Simulation summary

- amorphous GeSe, reaction Ge-Se + HF → Ge-F + H-Se of one molecule with one Ge-Se bond, at one 2.4 Å bond picked for a low product, with the attacked Ge bonded to 4 Se, and the leaving Se to 2 Ge at an angle of 94° to the bond: rev-vdW-DF2 on r2SCAN+rVV10 geometries (remark: not checked against measurements; a learned potential made the glass) energy of the molecular precursor state relative to the gas-phase molecule plus the empty glass -0.14 eV
- zinc-blende InP [F-43m], C on P's site next to a vacancy of P, charge 0, atom: In with 1 C at 2.18 Å and 2 P at 2.55 to 2.56 Å, 2.2 Å from the defect: r2SCAN meta-GGA ground-state q_Bader(In) 0.82 e, defect-induced change in the Bader charge on indium 0.00 e
- a-Ga2O3, O atom (bonded to 3 Ga; 3.17 Å from the defect) at an O vacancy (charge +2; the missing O was bonded to 3 Ga; nearest metals Ga at 2.4 Å, Ga at 2.7 Å, Ga at 2.8 Å, Ga at 3.0 Å and Ga at 3.0 Å): r2SCAN meta-GGA (remark: not checked against measurements; a learned potential made the glass; without the cell's charged background, about 0.2 eV higher per unit of positive charge; with the core hole its sign may differ) O 1s binding energy shift in the initial-state approximation, relative to the O mean in the pristine film -0.14 eV, initial-state oxygen 1s core-electron binding energy minus that of the same atom without the defect 0.12 eV
- Ge segregated at the Σ5 (310)[001] symmetric tilt grain boundary in fcc Ir, Ir substitutional site, 2.3 Å off the boundary plane, 1 solute/0.94 nm²: r2SCAN meta-GGA (remark: this method missed its lab check) energy change on moving the solute from a substitutional site in bulk Ir to the segregation site -0.35 eV
- pristine (111) facet of bixbyite-phase In2O3, etch step *In + *OH + HCl(g) → *In-Cl + H2O(g) (HCl turning OH into H2O; once the site has reacted with 1 HCl), 1.78 nm² surface cell: r2SCAN+rVV10 E_HOMO − E_vac of the slab before reaction -6.49 eV, pre-reaction lowest unoccupied energy level of the slab with respect to vacuum -5.08 eV, vacuum-referenced energy of the slab's highest occupied state after reaction and desorption of any volatile product -6.75 eV, lowest unoccupied energy level of the slab relative to vacuum after the reaction step and removal of any gaseous product -5.32 eV
- (101) surface of α-cristobalite SiO2 with a single-silanol density of 4.9 nm⁻², N atom (in C6H16HfN2O; bonded to 2 C and Hf; N-C 1.44 to 1.45 Å, N-Hf 2.16 Å) of the adsorbed product of the step O-Hf(NEtMe)3* + O → O-HfO(NEtMe)2* + NEtMe (earlier: Hf(NEtMe)4 binds at O-H and loses NEtMe as HNEtMe), surface coverage 0.61 nm⁻²: PBEsol ΔSCF on r2SCAN+rVV10 geometries (remark: its lab check passed, but had no case like this; the product may have lower forms; less sure, as electrons probably drifted into a level that the hole pulls down; about the mean of a spin-split line) binding energy E_b of the nitrogen 1s level with respect to the vacuum level of the surface without adsorbates (calibrated to one measured line) 403.94 eV
- antipolar orthorhombic (Pbca) Hf0.5Zr0.5O2 with Al on 6.25% of the cation sites and P on 6.25% of the cation sites, stress-free, one quasi-random Hf14Zr14Al2P2O64 cell: DFT (PBEsol) (remark: not checked against measurements) min(a_pc, b_pc, c_pc) 5.014 Å, intermediate pseudocubic lattice constant 5.068 Å, longest edge of the pseudocubic cell 5.164 Å
- monoclinic HfO2 [P21/c], C on O's site next to In on Hf's site, charge +3, on the O site with 3 Hf at 2.04 to 2.14 Å, atom: O with 1 C at 1.40 Å and 2 Hf at 2.13 to 2.18 Å, 1.4 Å from the defect: PBEsol ΔSCF on r2SCAN geometries (remark: such values missed their lab check) O 1s binding energy shift with respect to the corresponding site in the pristine bulk 2.38 eV, O 1s core-level shift with respect to the site-averaged pristine bulk value 2.15 eV
- reaction Al(CH3)3* → Al(CH3)2* + CH3* on Al-terminated RuAl(100) precovered with 1.2 (EtCp) per nm², surface cell area 1.61 nm²: r2SCAN+rVV10//rev-vdW-DF2 (remark: the same calculation in rev-vdW-DF2 missed its lab check on clean surfaces' barriers; the barrier may be too high, as the path starts above the reactants' lowest state; the saddle has no imaginary mode on a rigid slab; the layer rearranges into a higher form than its reference, and a lower one may exist; the search may have missed a lower arrangement of the layer; the clean surface's cell may differ in width) coverage-induced shift of the transition-state energy from its clean-surface value, both relative to the gas phase -0.15 eV
- wurtzite aluminium nitride [P63mc], nearest-neighbor Hf(Al)–Zr(Al) pair, charge +1, spin 1/2, about C1 symmetry, nucleus: Al with 4 N at 1.86 to 1.90 Å, 5.4 Å from the atom with the most spin: HSE06 hybrid DFT (remark: the isotropic part lacks core polarization) aluminum-27 A-tensor principal value closest to zero 14.9 MHz, ²⁷Al principal hyperfine constant A_ii (middle in magnitude) 15.2 MHz, principal ²⁷Al hyperfine coupling of largest magnitude 17.5 MHz
- the reaction WO2Cl2(g) + 1/2 CH3OH(g) → W(s) + 1/2 CO(g) + O2(g) + 2 HCl(g): RPBE//rev-vdW-DF2 (remark: this method missed its lab check, putting depositions too far uphill) reaction energy (electronic) 6.43 eV, Δ_rG at 200 °C, p_i = 1 bar for every gas 4.97 eV, Δ_rG at 300 °C, p_i = 1 bar for every gas 4.71 eV, Δ_rG at 400 °C, p_i = 1 bar for every gas 4.45 eV
- monoclinic ZrO2 [P21/c], Sr on Zr's site next to Ti on Zr's site, in its lowest form at each charge: DD-r2SCAN (remark: the pair may not be bound; not checked against measurements) transition level ε(2-/3-) measured from the VBM 4.72 eV, d(E_T − E_V)/dp, -2/-3 level 22 meV/GPa, pressure dependence of the (-2/-3) level depth below E_C, d(E_C − E_T)/dP -20 meV/GPa
- diffusion of the pair of substitutional Si and a vacancy on Al sites along the (112)[1-10] symmetric tilt grain boundary in θ-CuAl2: r2SCAN meta-GGA (remark: not checked against measurements; the defect's lowest form includes an antisite, and might come apart; a lower path may exist) migration energy barrier in the [1-10] direction 1.33 eV, migration energy barrier in the [11-1] direction 1.25 eV, lowest activation energy for migration along the boundary minus that in the bulk 0.50 eV, migration barrier in the easiest direction minus the bulk's, plus the segregation energy -0.63 eV
- amorphous In-Ga-Zn oxide (In:Ga:Zn = 2:1:3), Zn atom (neighbours O at 1.84, 1.85 and 1.96 Å; nearest metal In at 3.03 Å; 2.2 Å from the defect) at an O vacancy (charge +2; the missing O was bonded to 1 Ga and 3 Zn; nearest metals Zn at 2.2 Å, Ga at 2.2 Å, Zn at 2.2 Å, Zn at 2.6 Å and Ga at 3.2 Å): LAK ΔSCF on r2SCAN geometries (remark: not checked against measurements; a learned potential made the glass; includes a lasting rearrangement of the glass; without the cell's charged background, about 0.2 eV higher per unit of positive charge) ΔBE(Zn 2p) relative to the Zn mean in the defect-free film 0.49 eV
- Ruddlesden-Popper Ca5Hf4O13, stress-free, space group Cmc21, the ideal Ruddlesden-Popper cell's axes a ≤ b: DFT-LDA (remark: this method missed its lab check) a-axis length 3.954 Å, lattice constant b 3.954 Å, cell length c 35.208 Å, V_cell/Z 275.09 Å^3
- A-lanthanum sesquioxide, nearest-neighbor Al(La)–Ge(La) pair, q = -3: r2SCAN meta-GGA Bader charge on a single O atom at 3.0 Å from the defect centre, the higher of 2 distinct values there -1.38 e, Bader atomic charge at a single O site (distance to defect centre: 3.3 Å) -1.39 e, O Bader charge averaged over 2 atoms located 3.6 Å from the center of the defect -1.35 e, q_Bader(O) for one atom 3.7 Å from the defect center (lower of 2 distinct values at this distance) -1.53 e, Bader charge on a single O atom at 3.7 Å from the defect centre, the higher of 2 distinct values there -1.40 e, Bader atomic charge at a single O site (distance to defect centre: 4.1 Å) -1.37 e
- O vacancy near the amorphous La2O3/amorphous SiO2 interface, 4.6 Å from interface 2 in a-SiO2, coordinated by 2 Si, E_F at the a-La2O3 VBM, chemical potential referenced to O2 molecules: r2SCAN meta-GGA (remark: one site in one model; includes a wider rearrangement of the stack; not converged with the cell's size; not checked against measurements) defect formation energy in charge state +1 5.92 eV
- trigonal ditantalum carbide [P-3m1], In(Ta) defect, Δμ_i ≤ 0 and vacancy E_f ≥ 0 as the only bounds on the rich limits, no limits from other compounds: RPBE on r2SCAN geometries (remark: not checked against measurements) dissolution energy of In from bulk In (Ta-rich) 3.42 eV, dissolution energy of In from bulk In (C-rich) 2.43 eV
- bilayer of ZrSSe (S-Zr-Se from the bottom) midway between AbC AcB and AbC BaC stacking, bottom-up stacking notation, uppercase anions: optB86b-vdW (remark: not checked against measurements) electrostatic potential of the top vacuum region relative to the bottom one -60.8 mV
- the gas-phase ligand exchange Ni(acac)2 + AlH(CH3)2 → NiH(acac) + Al(acac)(CH3)2, acac: acetylacetonate: ωB97M-V//ωB97X-D3(BJ) Eckart transmission coefficient for the highest-energy transition state at 100 °C 1, Eckart transmission coefficient for the highest-energy transition state at 200 °C 1, Eckart transmission coefficient for the highest-energy transition state at 300 °C 1, Eckart transmission coefficient for the highest-energy transition state at 400 °C 1
- In-Ga-Zn oxide (amorphous, 3:2:1 metal atomic ratio), O atom (bonded to 4 In; 3.55 Å from the defect) at an O vacancy holding two H (charge +2; as one H on metal and a hydroxyl; the missing O was bonded to 1 In, 1 Ga and 1 Zn; nearest metals Zn at 1.9 Å, Ga at 1.9 Å, In at 2.3 Å, Ga at 3.3 Å and In at 3.7 Å): HSE06 on r2SCAN geometries (remark: such values missed their lab check; a learned potential made the glass) oxygen-17 quadrupolar coupling C_Q 4.22 MHz
- S_O near the amorphous HfO2/MoS2 monolayer heterointerface, at a depth of 1.4 Å in amorphous HfO2 from interface 2, 3-fold coordinated by Hf: HSE06+D3(BJ) (remark: one site in one model) total spin magnetic moment (q = +1) 1 μ_B, shortest bond length of the S atom, to Hf, charge state +1 2.673 Å, atomic charge of S in the intrinsic atomic orbital basis, charge state +1 -0.42 e, largest Hirshfeld atomic magnetic moment, on S, in charge state +1 0.52 μ_B
- chemisorbed H on ferromagnetic Ni(100), 1.8 H/nm², most stable site: rev-vdW-DF2 max. host atom displacement 0.04 Å, host-lattice strain energy 0.01 eV
- gaseous NbCl4(OMe2), name: tetrachloro(dimethyl ether)niobium: ωB97M-V//ωB97X-D3(BJ) (remark: not checked against measurements) adiabatic electron affinity 2.33 eV
- cubic molybdenum [Im-3m], I randomly substituted for Mo, defect-to-lattice-site ratio 6.0:100: DFT (PBEsol) calculated density 10.5 g/cm³, volume change relative to the perfect crystal with the same number of lattice sites (uncertainty at least 0.5 percentage points) 2.1 %
- three-coordinate B bonded to three Si atoms in place of a dangling-bond Si near the Al2O3/Si(001) boundary, distance from interface 1 0.9 Å, within Si, upper (001) face adjoining Al2O3: TASK (remark: one site in one model; the same calculation in HSE06 missed its lab check) defect level (0/-1) above E_V of silicon 0.70 eV
- the reaction AlH(EtCp)* → Al(EtCp)* + H* on Al-terminated Ni2Al3(10-11): harmonic transition-state theory on r2SCAN+rVV10//rev-vdW-DF2 (remark: the same calculation in rev-vdW-DF2 missed its lab check on barriers) log10 k_fwd (s⁻¹) at 200 °C 11.2, log10 k_fwd (s⁻¹) at 300 °C 11.5, log10 k_fwd (s⁻¹) at 400 °C 11.7, log10 of the reverse rate constant in s⁻¹ at 300 °C, per site at unit coverages 8.9
- BAs (F-43m) with Te on 6.25% of the As sites (2.3×10²¹ cm⁻³), periodic array of neutral dopants, at the undoped r2SCAN lattice, no spin-orbit coupling: r2SCAN meta-GGA (remark: not checked against measurements) Fermi energy measured from the bottom of the conduction band for rigid filling of the undoped host bands with as many electrons 0.440 eV, g(E_F) of the undoped host in the rigid-band model at equal electron concentration 9.4e+21 per eV per cm³
- corundum (aluminum(III) oxide), Fe(i) defect, defect charge +1, spin magnetic moment 3 μ_B: HSE06 hybrid DFT Fe–O interatomic distance (4 closest O neighbours) 2.06 Å, harmonic iron–oxygen stretch constant for the 4 closest oxygen atoms 7.7 eV/Å², d(Fe–O) for the 5th–6th nearest O atoms 2.07 Å, k_stretch(Fe–O) for the 5th–6th nearest O 7.8 eV/Å², Fe–Al interatomic distance (2 closest Al neighbours) 2.19 Å, harmonic iron–aluminum stretch constant for the 2 closest aluminum atoms 10.5 eV/Å²
- rhombohedral Bi3SbTe6 [R-3m], N(i) defect, chemically ordered alloy: HSE06 hybrid DFT (remark: a lower state may be missing; a further charge may be stable; this method missed its lab check) highest stable defect charge state 0.00 e, lowest thermodynamically stable charge state -1 e
- TiSi2O6 (amorphous), reaction Ti-O + NH3 → Ti-NH2 + H-O of one molecule with one Ti-O bond, reaction at the bond whose TS lies lowest of those examined: r2SCAN+rVV10 (remark: barely checked against measurements; a learned potential made the glass; probably about 0.2 eV too low, to judge by coupled cluster on molecules; the search is unsure in glasses with a metal; a higher saddle may lie on the way) activation barrier ΔE‡ referenced to the molecule's most stable precursor state at the bond 1.03 eV
- a single W adatom on Ru(0001) with Ga in a quarter of its top layer: transition-state theory on PBEsol (remark: not checked against measurements; the added element's arrangement is assumed) hop frequency per pathway in the easiest direction at 25 °C 2.7e-12 s⁻¹, hop frequency per pathway in the easiest direction at 100 °C 1.8e-07 s⁻¹, hop frequency per pathway in the easiest direction at 250 °C 0.058 s⁻¹, hop frequency per pathway in the easiest direction at 400 °C 66 s⁻¹